Simulation summary

- tetragonal BiLa2 (space group No. 139), Ta replacing La (TaLa) (5-fold site), 1 out of 20: RPBE (remark: doubtful: it includes the strain energy of another functional's geometry) substitutional energy 4.04 eV
- rhombohedral GaTiO3 (space group No. 161): DFT-PBE (remark: doubtful: it includes the strain energy of another functional's geometry) formation energy per atom -2.23 eV/atom
- hexagonal graphite (carbon), neutral vacancy (VC) (site 2 of 2), 36-atom cell, chemical potentials of the pure elements: DFT (LDA) (remark: doubtful: it includes the strain energy of another functional's geometry) energy of formation 8.19 eV
- trigonal MgSr2H6 (space group No. 164): PBE0@PBE theoretical maximum bandgap in the neighbourhood of the Fermi energy 4.389 eV, theoretical HOMO-LUMO energy gap ΔEHL 4.389 eV